## a-InGaZnO4 (cooling rate 3 K/ps), O atom (bonded to 1 In and 3 Zn; 2.54 Å from the defect) at an O vacancy holding two H (charge +2; as one H on metal and a hydroxyl; the missing O was bonded to 2 In and 2 Zn; nearest metals In at 2.1 Å, In at 2.1 Å, Zn at 2.2 Å, Zn at 2.5 Å and Ga at 3.4 Å)
r²SCAN results
remark: such values missed their lab check; a learned potential made the glass
¹⁷O quadrupole coupling C_Q (eQV_zz/h): 2.84 MHz
electric-field-gradient (EFG) asymmetry η: 0.71

## amorphous indium gallium oxide with an atomic In:Ga ratio of 1:5, O atom (bonded to 1 In and 2 Ga; 2.86 Å from the defect) at an O vacancy holding two H (charge 0; as two H on metals; the missing O was bonded to 1 In and 2 Ga; nearest metals Ga at 1.6 Å, Ga at 2.1 Å, In at 2.4 Å, Ga at 3.2 Å and Ga at 3.6 Å)
r²SCAN results
remark: such values missed their lab check; a learned potential made the glass
¹⁷O quadrupole coupling C_Q (eQV_zz/h): 5.22 MHz
electric-field-gradient (EFG) asymmetry η: 0.43

## a-InGaZnO (In:Ga:Zn = 1:3:6), O atom (bonded to 2 Ga and 2 Zn; 2.53 Å from the defect) at an O vacancy (charge +2; the missing O was bonded to 1 Ga and 2 Zn; nearest metals Zn at 1.8 Å, Ga at 2.4 Å, Zn at 2.5 Å, Zn at 2.7 Å and Ga at 2.8 Å)
r²SCAN results
remark: such values missed their lab check; a learned potential made the glass; includes a lasting rearrangement of the glass
¹⁷O quadrupole coupling C_Q (eQV_zz/h): 2.45 MHz
electric-field-gradient (EFG) asymmetry η: 0.51

## amorphous indium zinc oxide with an atomic In:Zn ratio of 1:3, O atom (bonded to 1 In and 3 Zn; 2.49 Å from the defect) at an O vacancy (charge +2; the missing O was bonded to 1 In and 3 Zn; nearest metals Zn at 2.3 Å, In at 2.3 Å, Zn at 2.6 Å, Zn at 2.7 Å and Zn at 2.7 Å)
LAK on r2SCAN geometries results
remark: such values missed their lab check; a learned potential made the glass
¹⁷O quadrupole coupling C_Q (eQV_zz/h): -2.20 MHz

## amorphous Ga-Zn oxide (Ga:Zn = 2:1), O atom (bonded to 1 Ga and 2 Zn at 1.80 to 1.96 Å), defect-free, quenched sample 5
r2SCAN with semicore states results
remark: such values missed their lab check; a learned potential made the glass
¹⁷O quadrupole coupling C_Q (eQV_zz/h): 4.86 MHz

## amorphous indium gallium oxide with an atomic In:Ga ratio of 1:1, O atom (bonded to 1 In and 2 Ga; 3.00 Å from the defect) at an O vacancy holding one H (charge +1; as H on metal; the missing O was bonded to 1 In and 2 Ga; nearest metals Ga at 1.6 Å, In at 2.2 Å, Ga at 2.8 Å, In at 3.4 Å and Ga at 3.6 Å)
LAK on r2SCAN geometries results
remark: such values missed their lab check; a learned potential made the glass; includes a lasting rearrangement of the glass
¹⁷O quadrupole coupling C_Q (eQV_zz/h): 2.48 MHz

## a-InGaZnO (In:Ga:Zn = 2:3:1), O atom (bonded to 2 In and 2 Ga; 2.44 Å from the defect) at an O vacancy holding one H (charge +1; as H on metal; the missing O was bonded to 2 In and 2 Ga; nearest metals Ga at 1.9 Å, Ga at 2.4 Å, In at 2.4 Å, In at 2.8 Å and In at 3.4 Å)
r²SCAN results
remark: such values missed their lab check; a learned potential made the glass
¹⁷O quadrupole coupling C_Q (eQV_zz/h): 3.29 MHz
electric-field-gradient (EFG) asymmetry η: 0.70

## a-InGaZnO (In:Ga:Zn = 2:1:1), O atom (bonded to 2 In and 1 Zn; 3.45 Å from the defect) at an O vacancy holding one H (charge -1; as H on metal; the missing O was bonded to 1 In, 1 Ga and 1 Zn; nearest metals Ga at 1.5 Å, In at 1.9 Å, Zn at 2.4 Å, Ga at 3.4 Å and Ga at 3.6 Å)
LAK on r2SCAN geometries results
remark: such values missed their lab check; a learned potential made the glass; it may ionize in a larger cell; metals trap two of the electrons, and in HSE06 such forms are almost never as stable as charge +1
¹⁷O quadrupole coupling C_Q (eQV_zz/h): 4.33 MHz

## a-InGaZnO (In:Ga:Zn = 2:1:3), O atom (bonded to 1 In and 3 Zn; 2.91 Å from the defect) at an O vacancy holding two H (charge 0; as two H on metals; the missing O was bonded to 4 In; nearest metals In at 2.2 Å, In at 2.3 Å, In at 2.4 Å, In at 2.8 Å and Zn at 3.0 Å)
HSE06 on r2SCAN geometries results
remark: such values missed their lab check; a learned potential made the glass
¹⁷O quadrupole coupling C_Q (eQV_zz/h): -2.15 MHz

## amorphous indium gallium oxide with an atomic In:Ga ratio of 1:2, O atom (bonded to 1 In and 2 Ga; 3.59 Å from the defect) at an O vacancy (charge 0; the missing O was bonded to 2 In and 1 Ga; nearest metals In at 1.6 Å, Ga at 1.8 Å, In at 2.7 Å, Ga at 3.0 Å and Ga at 3.3 Å)
HSE06 on r2SCAN geometries results
remark: such values missed their lab check; a learned potential made the glass
¹⁷O quadrupole coupling C_Q (eQV_zz/h): -3.51 MHz

## a-InGaZnO (In:Ga:Zn = 4:1:1), O atom (neighbours In at 2.14 Å (which has 5 O), In at 2.20 Å (6 O), In at 2.26 Å (6 O), In at 2.27 Å (5 O); 3.6 Å from the defect) at an O vacancy (charge +2; the missing O was bonded to 3 In; nearest metals In at 2.3 Å, In at 2.4 Å, In at 2.8 Å, In at 3.6 Å and In at 3.6 Å)
LAK on r2SCAN geometries results
remark: such values missed their lab check; a learned potential made the glass; includes a lasting rearrangement of the glass
¹⁷O quadrupole coupling C_Q (eQV_zz/h): -1.49 MHz
electric-field-gradient (EFG) asymmetry η: 0.54

## a-InGaZnO (In:Ga:Zn = 1:1:4), O atom (bonded to 4 Zn at 1.93 to 1.99 Å), defect-free quenched configuration #6
LAK on r2SCAN geometries results
remark: such values missed their lab check; a learned potential made the glass
¹⁷O quadrupole coupling C_Q (eQV_zz/h): 1.12 MHz

## amorphous indium zinc oxide with an atomic In:Zn ratio of 2:1, O atom (bonded to 2 In and 1 Zn; to 2 In and 2 Zn without the defect; 2.15 Å from the defect) at an O vacancy (charge +2; the missing O was bonded to 4 In; nearest metals In at 2.4 Å, In at 2.4 Å, In at 2.7 Å, In at 2.9 Å and Zn at 3.6 Å)
r²SCAN results
remark: such values missed their lab check; a learned potential made the glass
¹⁷O quadrupole coupling C_Q (eQV_zz/h): 5.04 MHz
electric-field-gradient (EFG) asymmetry η: 0.48

## amorphous gallium zinc oxide with an atomic Ga:Zn ratio of 5:1, O atom (bonded to 2 Ga and 1 Zn at 1.83 to 1.94 Å), defect-free quenched configuration #3
LAK on r2SCAN geometries results
remark: such values missed their lab check; a learned potential made the glass
¹⁷O quadrupole coupling C_Q (eQV_zz/h): 5.31 MHz

## amorphous indium zinc oxide with an atomic In:Zn ratio of 5:1, O atom (bonded to 2 In and 1 Zn at 1.89 to 2.09 Å), defect-free quenched configuration #5
r2SCAN with semicore states results
remark: such values missed their lab check; a learned potential made the glass
¹⁷O quadrupole coupling C_Q (eQV_zz/h): 5.35 MHz

## amorphous gallium zinc oxide with an atomic Ga:Zn ratio of 1:2, O atom (bonded to 1 Ga and 2 Zn; 3.43 Å from the defect) at interstitial H (charge +1; as a hydroxyl; nearest metals Zn at 2.4 Å, Zn at 2.5 Å, Ga at 2.6 Å, Zn at 2.7 Å and Ga at 3.4 Å)
r²SCAN results
remark: such values missed their lab check; a learned potential made the glass; includes a lasting rearrangement of the glass
¹⁷O quadrupole coupling C_Q (eQV_zz/h): 5.52 MHz
electric-field-gradient (EFG) asymmetry η: 0.24

## amorphous In-Ga-Zn oxide (In:Ga:Zn = 10:1:1), O atom (bonded to 2 In, 1 Ga and 1 Zn; 3.61 Å from the defect) at interstitial H (charge -1; as H on metal; nearest metals Ga at 1.6 Å, In at 2.9 Å, In at 3.1 Å, Zn at 3.2 Å and In at 3.3 Å)
r²SCAN results
remark: such values missed their lab check; a learned potential made the glass; the structure isn't a minimum in HSE06; usually not the lowest form at this charge
¹⁷O quadrupole coupling C_Q (eQV_zz/h): 1.40 MHz
electric-field-gradient (EFG) asymmetry η: 0.75

## a-InGaZnO (In:Ga:Zn = 1:1:2), O atom (bonded to 1 In and 3 Zn at 1.93 to 2.14 Å), defect-free quenched configuration #7
LAK on r2SCAN geometries results
remark: such values missed their lab check; a learned potential made the glass
¹⁷O quadrupole coupling C_Q (eQV_zz/h): 3.07 MHz

## a-InGaZnO (In:Ga:Zn = 1:4:1), O atom (bonded to 2 In and 2 Zn; to 2 In and 1 Zn without the defect; 3.49 Å from the defect) at interstitial H (charge -1; as a hydroxyl; nearest metals Zn at 2.7 Å, In at 2.7 Å, In at 3.1 Å, Zn at 3.2 Å and Ga at 3.3 Å)
LAK on r2SCAN geometries results
remark: such values missed their lab check; a learned potential made the glass; metals trap two of the electrons, and in HSE06 such forms are almost never as stable as charge +1
¹⁷O quadrupole coupling C_Q (eQV_zz/h): 1.68 MHz

## a-InGaZnO (In:Ga:Zn = 1:2:1), O atom (bonded to 2 In and 1 Zn; 2.57 Å from the defect) at interstitial H (charge -1; as a hydroxyl; nearest metals Zn at 2.3 Å, Ga at 2.6 Å, In at 2.7 Å, In at 2.7 Å and In at 2.8 Å)
LAK on r2SCAN geometries results
remark: such values missed their lab check; a learned potential made the glass; metals trap two of the electrons, and in HSE06 such forms are almost never as stable as charge +1; includes a lasting rearrangement of the glass
¹⁷O quadrupole coupling C_Q (eQV_zz/h): 4.68 MHz

## a-InGaZnO (In:Ga:Zn = 3:2:1), O atom (bonded to 3 In and 1 Zn; 2.79 Å from the defect) at an O vacancy (charge 0; the missing O was bonded to 1 Ga and 3 Zn; nearest metals Zn at 1.6 Å, Ga at 1.7 Å, Zn at 2.3 Å, Zn at 2.5 Å and In at 3.2 Å)
r²SCAN results
remark: such values missed their lab check; a learned potential made the glass
¹⁷O quadrupole coupling C_Q (eQV_zz/h): -2.67 MHz
electric-field-gradient (EFG) asymmetry η: 0.72

## amorphous In2O3 (a-In2O3), O atom (bonded to 3 In at 2.07 to 2.21 Å), defect-free quenched configuration #6
LAK on r2SCAN geometries results
remark: such values missed their lab check; a learned potential made the glass
¹⁷O quadrupole coupling C_Q (eQV_zz/h): 2.94 MHz

## a-InGaZnO (In:Ga:Zn = 5:1:6), O atom (bonded to 2 In and 1 Zn; to 2 In and 2 Zn without the defect; 1.68 Å from the defect) at interstitial H (charge +1; as a hydroxyl; nearest metals Zn at 2.4 Å, In at 2.5 Å, In at 2.6 Å, In at 2.7 Å and In at 3.0 Å)
r²SCAN results
remark: such values missed their lab check; a learned potential made the glass; the structure isn't a minimum in HSE06
¹⁷O quadrupole coupling C_Q (eQV_zz/h): 2.47 MHz
electric-field-gradient (EFG) asymmetry η: 0.63

## a-InGaZnO (In:Ga:Zn = 2:1:2), O atom (bonded to 2 In and 1 Ga; 3.83 Å from the defect) at interstitial H (charge +1; as a hydroxyl; nearest metals Ga at 2.4 Å, Zn at 2.4 Å, Ga at 2.9 Å, Zn at 3.0 Å and In at 3.3 Å)
HSE06 on r2SCAN geometries results
remark: such values missed their lab check; a learned potential made the glass
¹⁷O quadrupole coupling C_Q (eQV_zz/h): 6.07 MHz